Calculations on Li3AuCl4 (R3m, no. 160) with r2SCAN meta-GGA (remark: doubtful) yield a hole effective mass m_h* harmonically averaged over directions of 4.549 mₑ.
With mBEEF, we obtain for Ge2O3 (R-3, no. 148) a hole effective mass m_h* harmonically averaged over directions of 0.727 mₑ.
Calculations on RbHSe (P21/m, no. 11) with EV93 yield a hole effective mass m_h* harmonically averaged over directions of 1.159 mₑ.
With GGA-PBEsol, we obtain for Cd2YSbO6 (R3, no. 146) a hole effective mass m_h* harmonically averaged over directions of 2.816 mₑ, a Voigt–Reuss–Hill shear modulus of 65.14 GPa, an E_VRH of 171.4 GPa, a single-crystal elastic constant C11 of 270.9 GPa and a single-crystal elastic constant C12 of 135.6 GPa.
With DFT-LDA, we obtain for Cs6B2AsP3 (P1) (remark: doubtful) a hole effective mass m_h* harmonically averaged over directions of 1.472 mₑ.
With GGA-PBEsol, we obtain for MgCd2ZnSe4 (P3m1, no. 156) a hole effective mass m_h* harmonically averaged over directions of 0.279 mₑ, a Voigt–Reuss–Hill shear modulus of 16.57 GPa, an E_VRH of 44.98 GPa, a single-crystal elastic constant C11 of 74.78 GPa and a single-crystal elastic constant C12 of 43.03 GPa.
Calculations on Ca2PtSe (P4/mmm, no. 123) with r2SCAN meta-GGA yield a hole effective mass m_h* harmonically averaged over directions of 0.320 mₑ.
With r2SCAN meta-GGA, we obtain for Li2Bi2O2SSe (P4mm, no. 99) a hole effective mass m_h* harmonically averaged over directions of 0.784 mₑ.